First-principles data

Crystal & Symmetry & Method & ΔE_f [eV/atom] \\
\hline
orthorhombic Ru5WV2 & No. 55 & r²SCAN & -0.15 \\